DD-PBE0 on HSE06 geometries gives the fluorine–fluorine complex (FO–FO) in rutile (TiO2) (charge 0, spin 1, about C2 symmetry, nucleus: O with 3 Ti at 1.86 to 2.03 Å, 2.03 Å from the atom with the most spin, mean of 2 alike) (remark: the sign means little, as η is near 1) a quadrupole coupling eQVzz/h of ¹⁷O of -1.21 MHz. PBEsol on r2SCAN geometries predicts that Y on Ta's site in amorphous TaC (mean over sites) (remark: not checked against measurements; a learned potential made the glass; some hops end in hardly any well; sites were chosen for an easy hop of the host's atom) has a barrier to hop into a neighbouring Ta vacancy of 0.46 eV. one-shot HSE06 on r2SCAN+rVV10 orbitals and geometries gives a freestanding (10-10)-oriented film of wurtzite AlN (P63mc, 6 cation layers thick) (bare 3×2 supercell of 92 Å² with 1 Ga substituting for Al, dopants at mid-film) (remark: not checked against measurements) a solution energy (taking up wurtzite GaN and giving off wurtzite AlN) of 0.042 eV per Ga. r2SCAN+rVV10//rev-vdW-DF2 gives the reaction Co(CO)3(NO)* → Co(CO)3* + NO* on Al/Co-terminated CoAl(110) precovered with 4.4 CH3 per nm² (0.91 nm² cell) (remark: the same calculation in rev-vdW-DF2 missed its lab check on clean surfaces' barriers; the barrier may be too high, as the path starts above the reactants' lowest state; the saddle has no imaginary mode on a rigid slab; the energy of spin polarization is rev-vdW-DF2's; the layer rearranges into a higher form than its reference, and a lower one may exist; the slab's lower magnetic state isn't used; the clean surface's value is doubtful) an energy of the transition state less that on the clean surface, both relative to the gas of 1.16 eV. r2SCAN gives an O atom (bonded to 3 In and 1 Ga; 2.99 Å from the defect) at an O vacancy holding one H (charge +1; as H on metal; the missing O was bonded to 2 In and 2 Ga; nearest metals Ga at 2.0 Å, In at 2.0 Å, In at 2.2 Å, Ga at 2.5 Å and Ga at 3.7 Å) in amorphous oxide of In and Ga in the atomic ratio 2:1 (remark: such values missed their lab check; a learned potential made the glass) a quadrupole coupling C_Q of ¹⁷O of 1.90 MHz and a field-gradient asymmetry η of 0.23. RPBE ΔSCF on r2SCAN+rVV10 geometries gives a C atom (bonded to H and 2 C; one of 3 alike) of intact adsorbed NiCp2 on adsorbate-free CoSi2(111) cut to expose an intact Si-Co-Si sandwich layer (surface coverage 0.91 nm⁻²) (remark: not checked against measurements; partly dissociated, with a bond stretched by over 18%) a core-level C 1s binding-energy shift (relative to C bonded to 4 H in gaseous CH4, after adding the adsorbate-free surface's work function) of -2.07 eV. RPBE//r2SCAN+rVV10 predicts that the removal of one surface atom as YBr3(g) on initially bare bixbyite Y2O3(111), after adsorbing 4.6 HBr per nm² (1.94 nm² cell) (remark: not checked against measurements; a rebuilt layer, which a real surface needn't reach; an upper bound) has a removal energy (at the easiest site found, with any ligands taken from the surface) of 3.72 eV. HSE06 on r2SCAN geometries predicts that an O atom (bonded to 3 In and 1 Zn; 3.01 Å from the defect) at an O vacancy (charge +2; the missing O was bonded to 2 In and 2 Zn; nearest metals In at 2.1 Å, Zn at 2.2 Å, In at 2.6 Å, Zn at 2.8 Å and In at 3.4 Å) in In-Ga-Zn oxide (amorphous, 5:1:3 metal atomic ratio) (remark: such values missed their lab check; a learned potential made the glass) has a quadrupole coupling C_Q of ¹⁷O of 1.39 MHz. r2SCAN gives an O atom (bonded to 3 Ga; 3.43 Å from the defect) at interstitial H (charge -1; as a hydroxyl; nearest metals Zn at 2.5 Å, Ga at 2.5 Å, Ga at 2.5 Å, Ga at 2.6 Å and Ga at 2.8 Å) in amorphous oxide of Ga and Zn in the atomic ratio 5:1 (remark: not checked against measurements; a learned potential made the glass; metals trap two of the electrons; includes a lasting rearrangement of the glass; without the cell's charged background, about 0.2 eV higher per unit of positive charge; with the core hole its sign may differ) an initial-state O 1s binding-energy shift (relative to its element's mean in the defect-free film) of -0.13 eV and an initial-state O 1s binding-energy shift (relative to the same atom without the defect) of -0.11 eV. RPBE//r2SCAN+rVV10 predicts that the reaction Ga(C2H5)3(g) + H* → Ga(C2H5)2* + C2H6(g) (exchange with a surface group; the molecule's C atom bonds to the surface group's H atom, and the rest of the molecule stays on the surface) at a surface In atom on H/InN(0001) (3/4 ML H, 1.30 nm² supercell) (remark: not checked against measurements) has an activation barrier (from the adsorbed state) of 1.18 eV, a transition-state energy (relative to the separated reactants) of 1.24 eV, a reverse barrier (from the adsorbed products) of 2.18 eV and an overall barrier (largest rise from any state to a later one, desorption included) of 1.24 eV. PBEsol predicts that Ir_4 on NH-terminated TiN(111), NH filling every site of the next N layer (most stable cluster geometry obtained, surface reaction not included) (remark: the same calculation in r2SCAN+rVV10 missed its lab check; a much lower form counts as reacted only by a slightly stretched bond; rests on an intact structure that is metastable against reacting with the surface; an idealized termination) has an energy to detach one atom as an isolated adatom of 1.46 eV. HSE06 predicts that N on C's site next to N on C's site in 4H-SiC in P63mc (in its lowest form at each charge) (remark: the pair may not be bound; not checked against measurements) has a transition level above the valence band top at a hydrostatic volume change of -1.5% (+2/+1) of 2.810 eV, a transition level above the valence band top at -2% biaxial strain in the (001) plane (+2/+1) of 2.757 eV and a transition level above the valence band top at -1% strain under uniaxial stress along [100] in the most favourable orientation (+2/+1) of 2.706 eV. LDA on r2SCAN+rVV10 geometries predicts that an isolated (0001)-oriented La2O3 film with 4 cation layers, taken from the hexagonal P-3m1 structure (p(2×2), on each face 1 sets of 3 O exchanged for 2 N per 53 Å² cell, hkl on a = 3.9, b = 3.9, c = 6.1 Å) (remark: not checked against measurements) has a surface energy (mean of both faces, relative to the crystal and free NH3 and H2O at 0 K) of 3.11 J/m2, an energy relative to the bulk hexagonal (P-3m1) phase and free NH3 and H2O at 0 K of 1296.8 meV per cation, an energy change from the bare film (per 3 O replaced by 2 N, taking up NH3 and giving off H2O, negative if favorable) of 7.151 eV and a magnitude of the difference between its faces' vacuum levels of 0.00 eV. RPBE gives C diffusion along the coincidence interface of Ru(0001) with N-terminated WC-type TaN(0001) (matched at 16:13 surface cells, rotated by 13.9°, TaN strained by 2.2% and 2.2%) (remark: the same calculation in r2SCAN missed its lab check; an idealized interface) a segregation energy from its most stable site in bulk Ru (negative if bound) of -0.53 eV. ωB97M-V/C-PCM//B3LYP-D4 gives Ge–Si bond cleavage in Ge(SiH3)2(OH)-SiH3 (a cluster model of SiGe) by HF together with H3O⁺ in aqueous solution (3 extra explicit H2O, [preassociated etchant] = 1 M, direct route, no adduct) (remark: this method missed its lab check; ωB97M-V's barriers for Ge and SiGe are far above those from measured etch rates) a Gibbs energy barrier at 25 °C (largest rise from the reactants or any minimum reached first) of 171.1 kJ/mol and a log10 of the Eyring rate per bond in s⁻¹ (25 °C, 1 mol/L of preassociated etchant) of -17.2. HSE06 gives one Cl atom replacing one O atom in amorphous Ga-Zn oxide (Ga:Zn atomic ratio 2:1) (mean of 3 sites, 3 Ga neighbours of the replaced O) (remark: a learned potential made the glass; not checked against measurements) a Fermi level, counted upwards from the conduction band minimum, at which the ion takes two electrons and parts into a neutral O vacancy and a distant ion (charge +1) of -0.03 eV. ωB97X-D3(BJ) gives gaseous GaCl2(iPr-amd)⁺ (doublet, cation of: dichloro(N,N'-diisopropylacetamidinato)gallium) a zero-point energy of 6.748 eV. HSE06 on r2SCAN geometries predicts that a Zn atom (bonded to 4 O; 3.73 Å from the defect) at interstitial H (charge -1; as a hydroxyl; nearest metals Zn at 2.4 Å, Ga at 2.6 Å, In at 2.7 Å, In at 2.8 Å and Ga at 3.0 Å) in In-Ga-Zn oxide (amorphous, 2:3:1 metal atomic ratio) (remark: such values missed their lab check; a learned potential made the glass; it may ionize in a larger cell; metals trap two of the electrons, and in HSE06 such forms are almost never as stable as charge +1) has a quadrupole coupling C_Q of ⁶⁷Zn of 22.0 MHz. DD-PBE0 on HSE06 geometries predicts that the vacancy–manganese complex (VN–MnGa) in wurtzite GaN in No. 186 (charge +1, spin 2, about Cs symmetry, nucleus: Ga with 4 N at 1.94 to 1.98 Å, 3.25 Å from the atom with the most spin) (remark: the isotropic part lacks core polarization) has an isotropic ⁶⁹Ga hyperfine coupling a of 20.2 MHz and an axial ⁶⁹Ga hyperfine coupling b (A∥ = a + 2b) of 0.94 MHz. r2SCAN on HSE06 geometries gives the scandium–gallium complex (ScZr–GaZr) in m-ZrO2 (charge -1, spin 1/2, about C1 symmetry, nucleus: Zr with 7 O at 2.05 to 2.27 Å, 3.68 Å from the atom with the most spin) (remark: this charge is never the stable one) a quadrupole coupling eQVzz/h of ⁹¹Zr of -24.3 MHz and a net spin on the atom (in its Voronoi cell) of -0.002 electrons. rev-vdW-DF2 predicts that a cluster of 5 copper atoms on a silanized, (101)-oriented α-cristobalite SiO2 substrate with 2.4 trimethylsilyloxy and 2.4 OH groups per square nanometre (most stable cluster geometry obtained, surface reaction not included) (remark: the same calculation in r2SCAN+rVV10 missed its lab check; an atom lies within the surface; may include a change of the surface itself; includes the cost of raising sunken adatoms to the surface; a cluster changed between flat and heaped in this method; the flat form isn't level) has a binding energy per atom against isolated adatoms (positive if bound) of 1.46 eV. r2SCAN gives an O atom (bonded to 3 In and 1 Zn; 2.56 Å from the defect) at an O vacancy with one H 3.6 Å away (charge -1; as H on metal; the missing O was bonded to 2 In and 1 Ga; the metals nearest to the vacant site are Zn at 1.5 Å, In at 1.9 Å, Zn at 2.1 Å, Zn at 2.6 Å and Ga at 3.0 Å) in amorphous InGaZnO4 (cooled at 270 K/ps) (remark: such values missed their lab check; a learned potential made the glass; metals trap two of the electrons, and in HSE06 such forms are almost never as stable as charge +1; includes a lasting rearrangement of the glass) a quadrupole coupling C_Q of ¹⁷O of 1.45 MHz and a field-gradient asymmetry η of 0.48. r2SCAN+rVV10 gives the band of the wag of CH2 bonded to two C (mixed with the bend of CH bonded to two C and Ru; C-C stretch of CH bonded to two C and Ru; one mode per cell) at the reacting site after the step N-H* + Ru(EtCp)(dmpd) → N-Ru(EtCp)* + Hdmpd (dmpd = 2,4-dimethylpentadienyl) on (0001) surface of β-Si3N4 bearing 6.0 NH2 and 6.0 NH per square nanometer (simulation cell of 1.5 nm²) (remark: such values missed their lab check in r2SCAN+rVV10; the product may have lower forms) a harmonic wavenumber of 1333 cm-1. r2SCAN+rVV10 gives the ligand transfer F* + Al(CH3)3 → CH3* + AlF(CH3)2, which hands CH3 to a top Al atom (originally bonded to 2 O and 2 F; already with 1 CH3 in place of as many F) on fluorinated α-phase Al2O3(0001) with 10.2 F per square nanometre (cell area 1.37 nm²) (remark: the ligand ends on another atom; the starting surface has a lower form) a zero-point correction to the reaction energy (from the separated reactants to the separated products) of 0.01 eV.